First-principles data

- Sr₃Sc₂Li₂O₅Se₂ (space group I4/mmm): MACE-MPA-0 (machine-learned potential) lowest optical phonon at the zone centre (negative if imaginary) -63.16 cm⁻¹